DFT results

Formula  Space group  System  Method  Specific surface energy [J m-2]
GaHf4GeC2  P-6m2  (11-20) face, thickness t = 8.2 Å  MACE-MPA-0 (machine-learned potential)  1.97